TiCu in P4/nmm, -4.5% biaxial strain in the (001) plane, other dimensions held by PBE → calculated band-gap energy 0.00 eV